Calculated properties

compound  space group  functional  remark  energy relative to the octahedral (1T) structure [meV/atom]
HfS₂ (hafnium(IV) sulfide)  #205  GGA-PBE  doubtful: it includes the strain energy of another functional's geometry  269.0